1. Ga₂Se₂S in No. 8: PET-OMAD-S+D3(BJ) (machine-learned potential) lowest Γ-point phonon frequency excluding acoustic modes (imaginary reported as negative) 40.32 cm⁻¹
2. TaHfInC in P-6m2: PBEsol lowest Γ-point phonon frequency excluding acoustic modes (imaginary reported as negative) 51.46 cm⁻¹, ab-plane electron-phonon resistivity at 300 K 22.83 μΩ-cm, e-ph resistivity at 300 K (I ∥ c) 39.61 μΩ-cm, EPC constant λ 0.268, electronic MFP λe (T = 300 K) 9.319 nm
3. InTi₂ in No. 194: MACE-MPA-0 (machine-learned potential) lowest Γ-point phonon frequency excluding acoustic modes (imaginary reported as negative) 50.38 cm⁻¹
4. Cu₃TaTi₂ in No. 47: MACE-MPA-0 (machine-learned potential) lowest Γ-point phonon frequency excluding acoustic modes (imaginary reported as negative) 68.15 cm⁻¹